Calculated properties

At the DFT-r2SCAN level, Al substituting for Mo at the (114)[1-10] symmetric tilt grain boundary in C11b MoSi2 (substituting for Mo 0.5 Å from the boundary plane, one solute atom per 0.81 nm²) (remark: not checked against measurements) shows an energy change on moving the solute from a substitutional site in bulk MoSi2 to the segregation site of -1.69 eV.